Calculated properties

1. ZnCdMg2O4 (I-42m): r2SCAN meta-GGA lowest ω_opt(Γ) (< 0 if imaginary) 130.2 cm^-1, orientationally averaged electronic relative permittivity ε_r,∞ 3.686, isotropically averaged refractive index n(λ → ∞) 1.920
2. AgO (P42/mmc): r2SCAN meta-GGA electronic density of states near the Fermi level (within about 0.2 eV) 0.426 states/eV per atom, mean magnitude of the group velocity on the Fermi surface 3.696 10⁵ m/s, G_VRH 7.86 GPa, VRH Young's modulus 23.07 GPa, C11 140.0 GPa, C12 83.09 GPa
3. Pb16Sr5Ba3 (Pm): r2SCAN meta-GGA (remark: doubtful: it includes the strain energy of another functional's geometry) E_f -0.53 eV/atom
4. ThCr2Si2-type BaRu2As2 (I4/mmm): r2SCAN meta-GGA electronic density of states near the Fermi level (within about 0.2 eV) 0.343 states/eV per atom, intraband plasma frequency ω_p (isotropic average) 2.978 eV, ab-plane unscreened plasma frequency 3.258 eV, intraband plasma frequency ω_p (E ∥ c) 2.316 eV, direction-averaged resistivity scaling figure of merit (ρ_0λ) 26.97 10⁻¹⁶ Ω m², ρλ figure of merit for basal-plane transport 23.54 10⁻¹⁶ Ω m²
5. IrSF (R3m): optB88-vdW volume 15.7 Å³/atom
6. AlTiRu (I4mm), shear strain of +6.75% between the [110] and [001] directions: SevenNet-l3i5 (machine-learned potential) ΔE vs. the undeformed cell 8.939 meV per atom, τ_shear 3.208 GPa
7. MgPdF6 (Fm-3m): HSE06 hybrid DFT theoretical band-gap energy 3.79 eV
8. Hf4N (Cmmm), constrained to the Ti4N lattice: HISS lowest ω_opt(Γ) (< 0 if imaginary) -38.08 cm^-1
9. Sn4SSeTe2 (R3m), (11-20) biaxial strain, ε_∥ = +3.6%, ε_⊥ = 0: revPBE0 (remark: doubtful: the cells may differ in a second way, such as a distortion that only some of them made, so their differences needn't come from the stated change) theoretical band-gap energy 1.20 eV
10. PbCuTi2 (P4/mmm): r2SCAN+SOC electronic density of states near the Fermi level (within about 0.2 eV) 0.949 states/eV per atom
11. Pt4Ru (R-3m): optB88-vdW volume 15.3 Å³/atom
12. AlZn2Au3 (Cmmm): RPA@r2SCAN E_f -0.27 eV/atom
13. ZnAu2Zr (P4/mmm): DFT (PBEsol) E_f -0.45 eV/atom
14. Rb3LuBr6 (R-3): HISS (remark: doubtful) harmonic average of the effective mass of holes over crystal directions 4.721 m_e
15. GeSi10C (P3m1): SG4 (remark: without LO-TO splitting) highest-frequency Γ mode without LO–TO splitting 720 cm^-1
16. In2BaP2 (R-3m): r2SCAN meta-GGA B_0 53 GPa
17. NiFe5 (P4/mmm), +3% [001] uniaxial strain: HISS (remark: not the ground state; doubtful: the cell isn't fully relaxed) electronic density of states near the Fermi level (within about 0.2 eV) 0.385 states/eV per atom, spin polarisation near the Fermi level -41.48 %, largest on-site spin moment 3.212 μ_B, ΔE vs. the undeformed cell -4.374 meV per atom, longitudinal stress in uniaxial tension (+) or compression (−) 1.797 GPa
18. RuNbSi2 (P4/nmm): DFT (PBEsol) E_f -0.46 eV/atom
19. NiF3 (Pm-3m), on the lattice of TiF3: MS1 (remark: doubtful) magnetization M 0.25 μB per atom
20. Bi2S2Se (R3m): MACE-MPA-0+D3(BJ) (machine-learned potential) lowest ω_opt(Γ) (< 0 if imaginary) 45.52 cm^-1
21. PdNiV4 (Cmmm): r2SCAN+rVV10 theoretical band-gap energy 0.00 eV
22. SnGa2Sr3Ge (Imm2): DFT (PBEsol) (remark: without LO-TO splitting) highest-frequency Γ mode without LO–TO splitting 251 cm^-1
23. SrBaTe2 (R-3m), +3% [11-20] uniaxial strain: PBEsol+D3 theoretical direct gap E_g,dir 2.272 eV
24. Mg4Te3O (P-43m): DFT (PBEsol) volume 26.0 Å³/atom